Computed values

bare Pnma-NiSi(010) (shortest cell edge along b), surface Ni atom (bonded to 6 Si, and to Nb of the adsorbate; 1.3 Å below the adsorbate-free surface's top heavy atom; one of 2 alike) beside reacted NbCl5 (split into Cl3Nb (on Ni and Si), Cl (on Si) and Cl (on Ni and Si)), θ = 0.89 nm⁻²
functional: PBEsol ΔSCF on r2SCAN+rVV10 geometries
remark: its lab check passed, but had no case like this; the thin slab distorts; the surface is metastable, as it has a lower form; its calibration, in a metal, may not carry over; other products may be lower
Ni 2p3/2 binding energy (referenced to the Fermi level, calibrated to one measured line): 853.10 eV